Calculated properties

crystal; case; functional; remark; ideal coercive field from the steepest point of the switching energy profile, forward [MV/cm]; theoretical intrinsic coercivity from the steepest slope of the polarization-reversal path, backward [MV/cm]
Zn/Ti co-substituted wurtzite AlN with cation-site fractions of 8.33% Zn and 8.33% Ti; Al40Zn4Ti4N48 SQS (one configuration), (0001) film strained biaxially by 0%, homogeneous +P to -P or reverse switching through the layered hexagonal structure; r2SCAN; "the same calculation in r2SCAN+rVV10 missed its lab check; real films switch at far lower fields"; 31.9; 31.1
polar orthorhombic HfO2 (space group 29) with a cation-site Ti fraction of 12.5%; 0% biaxially strained (111) film, disorder represented by a single Hf28Ti4O64 SQS, concerted polarization flip, polar and spacer layers exchanging roles; LDA; "the same calculation in r2SCAN+rVV10 missed its lab check; real films switch at far lower fields"; 13.6; 12.2
Mg/Hf co-substituted wurtzite Al0.75Sc0.25N with cation-site fractions of 8.33% Mg and 8.33% Hf; unstressed, one Al28Sc12Hf4Mg4N48 SQS, uniform polarity inversion across the flat-layer hexagonal state; LDA; "the same calculation in r2SCAN+rVV10 missed its lab check; real films switch at far lower fields"; 5.0; 3.8
HfO2 (polar orthorhombic, No. 29) doped with Ba and Mo on 3.12% and 3.12% of the cation sites respectively; 0 GPa, one Hf30BaMoO64 quasirandom supercell, spatially uniform +P to −P switching, cross-plane oxygen motion through Pbcm; LDA; "the same calculation in r2SCAN+rVV10 missed its lab check; real films switch at far lower fields"; 17.7; 20.4